DFT results

Q: What does r2SCAN give for a (10-1)-oriented surface of YTa3N6 [P21/m] (remark: may be polar)?
A: The surface energy per unit area is 1.33 J/m².

Task: estimate the r2SCAN result for a (221)-oriented surface of Ti3GaH [Pm-3m].
Answer: surface energy per unit area 2.09 J/m²

Q: What does r2SCAN+rVV10 give for the (011) surface of CuSbS [Pnma]?
A: The surface energy per unit area is 0.51 J/m².

Task: estimate the r2SCAN result for a (1-31)-oriented surface of Gd3Y13O24 [P1].
Answer: surface energy per unit area 1.07 J/m²